Calculated properties

* Sc3Se3S (space group I4_132): r2SCAN G-modulus 44 GPa, Young's modulus E 107 GPa